{"formula": "Ga3TeS2", "case": "two-dimensional crystal, +1.5% in-plane uniaxial strain perpendicular to the shortest lattice vector", "xc": "DFT-PBE", "CBM depth below vacuum [eV]": 4.08}
{"formula": "ordered Zn0.5Hg0.5Br2", "case": "two-dimensional crystal, in-plane strain: +1.2%, biaxial", "xc": "HSE06@PBE", "CBM depth below vacuum [eV]": 4.36}
{"formula": "ZnO", "case": "sheet", "xc": "DFT-r2SCAN", "CBM depth below vacuum [eV]": 3.44}
{"formula": "chromium diiodide", "case": "two-dimensional crystal", "xc": "DFT-HSE06", "CBM depth below vacuum [eV]": 3.72}
{"formula": "ordered W0.5Mo0.5Se1.5Te0.5", "case": "two-dimensional crystal, uniaxially strained by -1.5% along a shortest lattice vector", "xc": "HSE06@PBE", "remark": "doubtful", "CBM depth below vacuum [eV]": 3.50}
{"formula": "boron nitride", "case": "two-dimensional crystal", "xc": "DFT-HSE06", "CBM depth below vacuum [eV]": 1.00}
{"formula": "ordered In0.5Ga0.5Se", "case": "two-dimensional crystal, uniaxially strained by +0.8% along a shortest lattice vector", "xc": "DFT-PBEsol", "remark": "doubtful", "CBM depth below vacuum [eV]": 4.55}
{"formula": "AgInI2", "case": "two-dimensional crystal", "xc": "HSE06@PBE", "CBM depth below vacuum [eV]": 3.19}
{"formula": "WPCl", "case": "two-dimensional crystal, in-plane strain: +1%, biaxial", "xc": "HSE06@PBE", "remark": "doubtful", "CBM depth below vacuum [eV]": 5.10}
{"formula": "bismuth trichloride", "case": "two-dimensional crystal, uniaxially strained in-plane by +1.6%, normal to a shortest lattice vector, remaining dimensions unchanged", "xc": "DFT-PBE", "CBM depth below vacuum [eV]": 4.48}
{"formula": "ordered Mg0.5Hg0.5Br2", "case": "two-dimensional crystal", "xc": "DFT (LDA)", "CBM depth below vacuum [eV]": 4.92}
{"formula": "CrFeBr6", "case": "two-dimensional crystal", "xc": "DFT-PBEsol", "CBM depth below vacuum [eV]": 5.90}
{"formula": "ordered In0.75Ga0.25Se", "case": "two-dimensional crystal, +1.2% in-plane uniaxial strain perpendicular to the shortest lattice vector", "xc": "HSE06@PBE", "remark": "doubtful", "CBM depth below vacuum [eV]": 4.35}
{"formula": "GeBi2Te4", "case": "two-dimensional crystal", "xc": "DFT-PBE", "remark": "doubtful", "CBM depth below vacuum [eV]": 4.14}
{"formula": "SnPbSSe", "case": "two-dimensional crystal", "xc": "DFT-PBEsol", "remark": "doubtful", "CBM depth below vacuum [eV]": 2.91}
{"formula": "MoSSe", "case": "two-dimensional crystal", "xc": "DFT-PBEsol", "CBM depth below vacuum [eV]": 4.00}
{"formula": "GeSb2Se2Te2", "case": "two-dimensional crystal, uniaxially strained by +1.5% along a shortest lattice vector", "xc": "DFT (LDA)", "remark": "doubtful", "CBM depth below vacuum [eV]": 5.89}
{"formula": "gallium(II) telluride", "case": "two-dimensional crystal", "xc": "DFT-PBEsol", "CBM depth below vacuum [eV]": 3.82}
{"formula": "ordered Zr0.5Ti0.5SnS4", "case": "two-dimensional crystal, in-plane strain: +1.5%, biaxial", "xc": "DFT (LDA)", "CBM depth below vacuum [eV]": 6.60}
{"formula": "AlB3N2P2", "case": "two-dimensional crystal", "xc": "DFT-PBEsol", "CBM depth below vacuum [eV]": 3.75}
{"formula": "ordered Cd0.5Hg0.5Br2", "case": "two-dimensional crystal", "xc": "DFT-PBEsol", "CBM depth below vacuum [eV]": 4.70}
{"formula": "AlIn4GaTe3Se3", "case": "sheet, -1.5% biaxial strain in its plane", "xc": "DFT-PBE", "remark": "doubtful", "CBM depth below vacuum [eV]": 3.75}
{"formula": "HfZrTiSe6", "case": "two-dimensional crystal, in-plane strain: +2.4%, biaxial", "xc": "DFT-PBEsol", "CBM depth below vacuum [eV]": 5.36}
{"formula": "germanium monoselenide", "case": "two-dimensional crystal", "xc": "DFT-PBEsol", "CBM depth below vacuum [eV]": 3.44}